When layered hexagonal (held flat) AlN with Be on 16.7% of the cation sites and Zr on 16.7% of the cation sites (stress-free, one quasi-random Al32Be8Zr8N48 cell) is calculated with r²SCAN+rVV10, the ECN(Al) is 4.2, the mean bond length at Al sites is 1.935 Å, the ECN(Be) is 3.1, the mean bond length at Be sites is 1.800 Å, the ECN(Zr) is 4.6 and the mean bond length at Zr sites is 2.087 Å.
When the band of the symmetric C-H stretch of CH3 bonded to Al (one mode per cell) at the reacting site after the step AlHMe2 → AlMe2* + H* on pristine Mo(110) slab (1.1 nm² cell) is calculated with r²SCAN+rVV10 (remark: such values missed their lab check in r2SCAN+rVV10; the product may have lower forms), the harmonic frequency is 2998 cm^-1, the fundamental frequency in the Morse oscillator model is 2869 cm^-1 and the harmonic frequency with H replaced by D is 2151 cm^-1.
When the band of the bend of OH bonded to two Al and Hf (the lower in wavenumber of 2 such; 2 modes per cell) at the reacting site after the step O-H* + HfBr4 → O-HfBr3* + HBr on hydroxylated α-Al₂O₃(0001) surface with 15.3 bridging OH groups per nm² (1.4 nm² cell) is calculated with GGA-PBEsol (remark: such values missed their lab check in r2SCAN+rVV10; the product may have lower forms), the ω_harm (intensity-weighted mean) is 826 cm^-1.
We ran binary-encounter-Bethe (BEB) theory on G0W0 levels//ωB97X-D3(BJ) on gaseous La(allyl)3 (name: tris(allyl)lanthanum) (remark: not checked against measurements) and found that its Maxwellian-averaged ionization rate coefficient at an electron temperature of 2 eV is 2.4e-15 m³/s, its Maxwellian-averaged ionization rate coefficient at an electron temperature of 3 eV is 1.3e-14 m³/s, its Maxwellian-averaged ionization rate coefficient at an electron temperature of 5 eV is 6.1e-14 m³/s and its Maxwellian-averaged ionization rate coefficient at an electron temperature of 10 eV is 2.6e-13 m³/s.